First-principles data

GGA-PBEsol run on HgHfF6 in Fm-3m finished: lowest optical phonon at the zone centre (negative if imaginary) = -25.10 cm⁻¹, mean electronic relative permittivity = 2.297, long-wavelength refractive index (mean over directions) = 1.516, birefringence (extraordinary less ordinary index) = 0.000
r²SCAN run on Ca2Cu2AsSb in P-6m2, -2.4% (10-10) biaxial strain (remark: without LO-TO splitting) finished: highest zone-center phonon = 249 cm-1
PET-MAD-S 1.6 (machine-learned potential) run on Ta3Sb in Pm-3n (remark: without LO-TO splitting) finished: highest zone-center phonon = 204 cm-1
HSE run on Na2CuAs in Cmcm, +1% [001] uniaxial strain (remark: without LO-TO splitting) finished: highest zone-center phonon = 287 cm-1